Pd2NiSi4 in R-3m by SevenNet-l3i5 (machine-learned potential) => second-order elastic constant C44 32.05 GPa, Poisson's ratio (Voigt–Reuss–Hill average) 0.421, aggregate compressional wave velocity VP 4.948 km s⁻¹, polycrystalline shear wave velocity 1.828 km s⁻¹, Debye temperature derived from elastic moduli 251.3 K
Kr in Fm-3m, at 4 gigapascals by HSE06+D3 => second-order elastic constant C44 11.79 GPa, Poisson's ratio (Voigt–Reuss–Hill average) 0.337
InGaAlP3 in P3m1 by GFN1-xTB (tight binding) => second-order elastic constant C44 28.67 GPa, Poisson's ratio (Voigt–Reuss–Hill average) 0.301, Vickers hardness (empirical model) 4.946 GPa, aggregate compressional wave velocity VP 5.614 km s⁻¹, polycrystalline shear wave velocity 2.997 km s⁻¹, Debye temperature derived from elastic moduli 349.9 K
CuTiNS in R-3m by PET-OMat-S (machine-learned potential) => second-order elastic constant C44 51.02 GPa, Poisson's ratio (Voigt–Reuss–Hill average) 0.381, aggregate compressional wave velocity VP 5.801 km s⁻¹, polycrystalline shear wave velocity 2.548 km s⁻¹, Debye temperature derived from elastic moduli 364.3 K
MoPd4 in I4/m by MEAM (force field) => second-order elastic constant C44 86.68 GPa, Poisson's ratio (Voigt–Reuss–Hill average) 0.373, aggregate compressional wave velocity VP 5.010 km s⁻¹, polycrystalline shear wave velocity 2.251 km s⁻¹, Debye temperature derived from elastic moduli 307.8 K
Cd4BeS5 in R3m by PET-MAD-S 1.6 (machine-learned potential) => second-order elastic constant C44 15.67 GPa, Poisson's ratio (Voigt–Reuss–Hill average) 0.392, aggregate compressional wave velocity VP 4.283 km s⁻¹, polycrystalline shear wave velocity 1.805 km s⁻¹, Debye temperature derived from elastic moduli 213.4 K
BaMnWO6 in P312 by PBEsol => second-order elastic constant C44 34.24 GPa, largest single-site spin moment (m_max) 2.709 Bohr magnetons, Poisson's ratio (Voigt–Reuss–Hill average) 0.324, aggregate compressional wave velocity VP 5.059 km s⁻¹, polycrystalline shear wave velocity 2.580 km s⁻¹, Debye temperature derived from elastic moduli 355.2 K
ScIr2Cd in Fm-3m by PBEsol => second-order elastic constant C44 108.4 GPa, Poisson's ratio (Voigt–Reuss–Hill average) 0.347, aggregate compressional wave velocity VP 4.447 km s⁻¹, polycrystalline shear wave velocity 2.154 km s⁻¹, Debye temperature derived from elastic moduli 284.6 K
HfTaCr2C4 in R-3m by PET-OMat-S (machine-learned potential) => second-order elastic constant C44 158.7 GPa, Poisson's ratio (Voigt–Reuss–Hill average) 0.233, aggregate compressional wave velocity VP 6.241 km s⁻¹, polycrystalline shear wave velocity 3.684 km s⁻¹, Debye temperature derived from elastic moduli 558.0 K
Nb4InAlC2 in P-6m2 by PET-OMat-S (machine-learned potential) => second-order elastic constant C44 113.7 GPa, Poisson's ratio (Voigt–Reuss–Hill average) 0.239, aggregate compressional wave velocity VP 6.281 km s⁻¹, polycrystalline shear wave velocity 3.680 km s⁻¹, Debye temperature derived from elastic moduli 487.6 K
Cd2SiO4 in I4/mmm, at the lattice parameters of Ca2SiO4 by MACE-MPA-0 (machine-learned potential) => second-order elastic constant C44 71.55 GPa, Poisson's ratio (Voigt–Reuss–Hill average) 0.314, aggregate compressional wave velocity VP 6.060 km s⁻¹, polycrystalline shear wave velocity 3.155 km s⁻¹, Debye temperature derived from elastic moduli 473.7 K
Pb2Lu2O5 in P4/mmm, at the lattice parameters of Ba2Lu2O5 by r2SCAN => second-order elastic constant C44 22.96 GPa